First-principles data

1. MgTi2N3 in P-3m1: DFT-r2SCAN formation energy -1.7 eV per atom
2. NaLiBaGaAlO2N2 in P2/m: DFT-r2SCAN formation energy -1.7 eV per atom
3. TiMoSi4 in Cccm: DFT-PBEsol formation energy -0.6 eV per atom
4. Ta4MoSe10 in P-3m1: r2SCAN+rVV10 formation energy -0.8 eV per atom
5. BaC2 in Cmce: DFT-r2SCAN formation energy -0.1 eV per atom; vs measured: BaC2 (I4/mmm): formation enthalpy = -18 kcal/mol (298 K)
6. La2Y in I4/mmm: DFT-PBEsol formation energy 0.0 eV per atom
7. Mg2MnTi3O8 in R-3m: DFT-r2SCAN formation energy -3.0 eV per atom
8. NaSrAlTiO5 in C2: DFT-r2SCAN formation energy -3.1 eV per atom